formula  case  functional  remark  result
gas-phase reaction HfCpCl3 + SiH3OSiOSiH3 → Hf(SiCl(OSiH3)2)CpCl2  second reactant: a molecular model of a twofold Si, which is a silylene; surface modeled: silica  ωB97X-D3(BJ)  -  Hf–Cl distance in the product (broken bond) 3.89 Å; Mayer bond index for the cleaved Hf-Cl bond in the product 0.04; d(Hf–Si) of the new bond in the product 2.68 Å; Mayer's bond order for the new hafnium-silicon bond in the reaction product 0.87; d(Si–Cl) of the new bond in the product 2.11 Å; Mayer's bond order for the new silicon-chlorine bond in the reaction product 1.03
product adduct in the gas-phase ligand-exchange reaction of HfCl4 with Al(CH3)3 to give Hf(CH3)Cl3 and Al(CH3)2Cl  spin multiplicity 1  ωB97X-D3(BJ)  -  length of the Hf–Cl bond that is cleaved in the reaction 2.56 Å; Hf–Cl Mayer BO (bond cleaved in the reaction) 0.57; length of the Al–C bond that is cleaved in the reaction 4.26 Å; Al–C Mayer BO (bond cleaved in the reaction) 0.00; Hf–C distance (bond formed in the reaction) 2.16 Å; Mayer bond index of the Hf-C bond that the reaction creates 1.17
gaseous HfCl2(NH2)2  -  PBE0-D3(BJ)  -  R(Hf-Cl), central atom-ligand 2.343 Å; R(Hf-N), central atom-ligand 1.999 Å; intrinsic atomic orbital charge on the central Hf 1.37 e; q_Bader(Hf), central atom 2.48 e
gaseous HfCl2(NMe2)⁺  singlet, cation of: dichloro(dimethylamido)hafnium  ωB97X-D3(BJ)  -  hafnium–chlorine distance (centre to ligand) 2.288 Å; Hf–N distance 1.937 Å; ∠Cl–Hf–Cl 117 deg; angle Cl-Hf-N 111 deg
transition state of the gas-phase reaction HfCpCl3 + SiH3OH → Hf(OSiH3)CpCl2 + HCl  singlet path; second reactant: a molecular model of a lone silanol, in its smallest model; surface modeled: silica  ωB97X-D3(BJ)  -  r(Hf–Cl) for the bond being broken 2.87 Å; MBO(Hf–Cl) for the breaking bond 0.39; r(H–O) for the bond being broken 1.44 Å; MBO(H–O) for the breaking bond 0.18; r(Hf–O) for the bond being formed 2.04 Å; Mayer bond order between the bond-forming Hf and O atoms 0.73
gaseous HfCl2(OtBu)  name: (tert-butoxo)dichlorohafnium  ωB97X-D3(BJ)  -  hafnium–chlorine distance (centre to ligand) 2.354 Å; Hf–O distance 1.883 Å; ∠Cl–Hf–Cl 124 deg; angle Cl-Hf-O 118 deg
gas-phase reaction HfCl4 + HOSiH2OSiH2OH → Hf(OSiH2OSiH2OH)Cl3 + HCl  second reactant: a molecular model of a pair of neighbouring silanols; surface modeled: silica  ωB97X-D3(BJ)  -  length of the reacting Hf–Cl bond in the first reactant 2.31 Å; Mayer bond order of the reacting Hf-Cl bond in the first reactant 1.17; atomic charge of Hf in the first reactant from Hirshfeld population analysis 0.66 e; reacting H-O bond distance in reactant 2 0.97 Å; BO_Mayer(H–O) of the reacting bond in reactant 2 0.93
saddle point for HfCl4 + Si(OH)2(OSiH3)2 → Hf(OSi(OH)(OSiH3)2)Cl3 + HCl on the gas-phase potential energy surface  singlet path; second reactant: a molecular model of a geminal silanol; surface modeled: silica  ωB97X-D3(BJ)  another of the model's groups binds in the highest saddle, which may lie too low  r(Hf–Cl) for the bond being broken 2.71 Å; MBO(Hf–Cl) for the breaking bond 0.46; r(H–O) for the bond being broken 1.44 Å; MBO(H–O) for the breaking bond 0.20; r(Hf–O) for the bond being formed 2.12 Å; Mayer bond order between the bond-forming Hf and O atoms 0.67